Calculated properties

Crystal & Space group & Case & Theory & Result & lab value \\
\hline
RbReO$_{2}$Cl$_{4}$ & C2, #5 & no spin & r2SCAN+rVV10 & calculated E$_{g}$^dir 1.64 eV & - \\
Na$_{2}$CdTe$_{2}$ & Ibam, #72 & - & r2SCAN+rVV10 & atomic volume 30.7 Å³ per atom & - \\
wolframite-type MgWO$_{4}$ & P2/c, #13 & - & r2SCAN+U & formation enthalpy -2.60 eV/atom & formation enthalpy = -366.3 kcal/mol (298 K) \\
CaAlTaO5 & C2/c & - & DFT-r2SCAN & ε(0) 27.3 & - \\
In$_{2}$TiO$_{5}$ & Imm2, #44 & - & DFT-PBE & net magnetization 0.00 Bohr magnetons per atom & - \\
CsHg$_{2}$Cl$_{5}$ & P31m, #157 & - & DFT-r2SCAN & high-frequency dielectric constant 3.26 & - \\
HfSn2SeS5 & P3m1 & - & an optimally tuned hybrid (PBE-based, with a spin-orbit correction) & min. direct gap minus E$_{g}$ (optimally tuned hybrid DFT) 0.84 eV & - \\
SnTaSeS & P3m1, #156 & - & DFT-r2SCAN & theoretical density 7.64 g/cm^3; formation energy ΔE$_{cp}$ relative to the most competing phases 21 meV atom⁻¹; cohesive energy 4.98 eV/atom; DOS at the Fermi level 0.26 per eV per atom & - \\